Calculated properties

Boron substituting for silicon next to magnesium substituting for silicon (B_Si–Mg_Si) in β-Si3N4 (space group P63/m) was studied in r²SCAN, where its (0/2-) transition level above the valence band equals 0.47 eV and its (2-/3-) triple acceptor level above the valence band equals 2.07 eV.

Platinum substituting for aluminum (Pt_Al) in wurtzite AlN was studied in DD-RSH-CAM, where its (3+/2+) triple donor level above the valence band equals 0.29 eV, its (3+/2+) triple donor level below the conduction band equals 6.18 eV, its (2+/+) double donor level above the valence band equals 1.01 eV, its (2+/+) double donor level below the conduction band equals 5.46 eV, its (+/0) donor level above the valence band equals 1.98 eV and its (+/0) donor level below the conduction band equals 4.49 eV.

Zinc substituting for gallium next to an antimony vacancy (Zn_Ga–V_Sb) in zinc blende GaSb was studied in HSE (remark: the host may rearrange around Zn_Ga–v_Sb(-2)), where its metastable (-/2-) double acceptor level above the valence band equals 0.45 eV and its metastable (-/2-) double acceptor level below the conduction band equals 0.31 eV.

The (001) surface of NbCo2B (space group P21/c) (ending in Nb over B) was studied in r²SCAN, where its magnetic moment within the atomic spheres of the uppermost Co atoms equals 1.43 Bohr magnetons.